clean W(110) vs. a-Si₃N₄ bearing 4.3 NH₂/nm² and 4.3 NH/nm², initial uptake of tetrakis(dimethylamido)hafnium after the inhibitor chlorotrimethylsilane (100 Pa; a layer with a one-molecule gap in each cell wherever it stays), precursor at 10 Pa by transition-state theory on rev-vdW-DF2//r²SCAN+rVV10 (no better than guessing on published processes) (remark: this method missed its lab check on sticking probabilities; first steps on ideal surfaces, not a film's selectivity; one patch of a glass that a learned potential made; the slab has a lower form; this approach missed its lab check on selectivity; uptake on W(110) may be too high) => log10 of the uptake rate ratio of W(110) to Si₃N₄ at 150 °C 3.5, log10 of the uptake rate ratio of W(110) to Si₃N₄ at 250 °C 4.9, log10 of the uptake rate ratio of W(110) to Si₃N₄ at 350 °C 5.8